DFT results

Q: What does DFT-r2SCAN give for the CsCl-type RhAl(110) / C11b WSi2(110) junction (listed from the bottom up, matched at 11:8 surface cells, strained by up to 2.1%, each crystal's close-packed rows turned from the last one's by 13°) (remark: an idealized interface)?
A: The net QTAIM charge per unit area of the lower RhAl is 1.1 e/nm² and the net areal Bader charge of the upper WSi2 layer is -1.1 e/nm².